L10 NbIr, -1.6% biaxial strain in the (100) plane by vdW-DF3-opt2 (remark: doubtful) → strain energy Es 13.94 meV atom⁻¹
BeCuGaSe₃ (Cc, No. 9), +0.5% biaxial strain in the (001) plane by GLLB-SC → directionally averaged hole effective mass (harmonic mean) 0.409 m_0